trigonal InGaTe (P3m1, trigonal) (+2% uniaxial strain along [0001]) was studied in r²SCAN+SOC, where its density of states within about 0.2 eV of the Fermi level equals 0.313 states/eV per atom, its mean Fermi velocity equals 8.564 10⁵ m/s, its energy relative to the unstrained cell equals 1.135 meV/atom and its uniaxial stress, positive in tension equals 0.591 GPa.

rhombohedral LaIr (R-3m, rhombohedral) was studied in DFT (LDA), where its density of states within about 0.2 eV of the Fermi level equals 0.898 states/eV per atom.

Within TM, cubic RhPt3 (Pm-3m, cubic) is found to have a density of states within about 0.2 eV of the Fermi level of 1.780 states/eV per atom.

monoclinic CaNi3ZnAl (P2/m, monoclinic) (-1% uniaxial strain along [100]) was studied in r²SCAN+rVV10, where its density of states within about 0.2 eV of the Fermi level equals 0.534 states/eV per atom, its energy relative to the unstrained cell equals 0.686 meV/atom and its uniaxial stress, positive in tension equals -1.486 GPa.

Within r²SCAN+SOC, tetragonal Ba2SrCaCu (P4/mmm, tetragonal) is found to have a density of states within about 0.2 eV of the Fermi level of 0.915 states/eV per atom.

Within BLYP, Sr2CaLaIr (P4/mmm) is found to have a density of states within about 0.2 eV of the Fermi level of 0.706 states/eV per atom.

Within DFT-PBEsol, trigonal CGe7 (P3m1, trigonal) is found to have a density of states within about 0.2 eV of the Fermi level of 0.111 states/eV per atom, a shear modulus (Hill average) of 49.10 GPa, a Young's modulus (Hill average) of 121.7 GPa, an elastic constant C11 of 138.8 GPa, an elastic constant C12 of 51.07 GPa and an elastic constant C13 of 33.61 GPa.

monoclinic W7Ag (C2/m, monoclinic) was studied in AM05, where its density of states within about 0.2 eV of the Fermi level equals 0.501 states/eV per atom.